ωB97M-V/SMD//B3LYP-D4 with no outer waters run on aqueous [Mg(C2O4)(OH)(H2O)3]⁻, octahedral, singlet, ligand bound by 2 carboxyl O; ligand, in any protonation state: oxalate finished: IAO charge on Mg = 1.65 e, oxalate group charge from IAO analysis = -1.87 e, IAO group charge averaged over the water ligands = 0.02 e, IAO charge on the hydroxide ligand = -0.84 e, q_IAO(most positive H) = 0.430 e